Simulation summary

formula  space group  system  theory  result
VMo$_{2}$AlC$_{2}$  P6$_{3}$/mmc, No. 194  with the lattice vectors of TiMo$_{2}$AlC$_{2}$  r²SCAN  N(E) within ~0.4 eV of E$_{F}$ 0.623 states/eV per atom
VCr$_{3}$  Fm-3m, No. 225  -  r2SCAN+rVV10  N(E) within ~0.4 eV of E$_{F}$ 0.572 states/eV per atom; mixing energy relative to V and Cr in the Im-3m structure -66.13 meV atom⁻¹